DFT results

In4AsP3 (space group P-43m), interstitial S
functional: r²SCAN+rVV10, against HSE06's band edges
donor ionization energy: 0.85 eV
ionisation energy of the defect's deepest level with respect to the closer band edge: 0.29 eV

TbMn2Si2 (space group I4/mmm), (103) surface
functional: r2SCAN
vacuum work function: 3.87 eV

Y2CI2 (space group P-3m1, No. 164)
functional: r²SCAN+rVV10
magnetic moment per atom: 0.00 μB/atom

Cu2ZnSiSe2S2 (space group C2, No. 5), (100)-oriented surface
functional: r2SCAN
IP: 4.87 eV

Li3IrO4 (space group Cmmm, No. 65)
functional: r2SCAN
highest magnetic moment on any atom: 0.76 μ_B
magnetisation μ_0M: 0.00 T
E(lowest non-FM order) − E(FM): -12 meV per magnetic atom

NdRe2Si2B (space group P4/mmm, No. 123), (001)-oriented surface
functional: r2SCAN
remark: on (001), with the saddle 0.04 eV below the gas
r²SCAN barrier height E_b for dissociative chemisorption of gaseous H2: 0 eV

Ni4Ta2O9 (space group P-3c1, No. 165), (0001)-oriented surface
functional: r2SCAN
specific surface energy: 1.18 J/m2

HfZr2Ni4Sb4 (space group P-42m)
functional: r2SCAN
formation energy from the elements: -0.69 eV per atom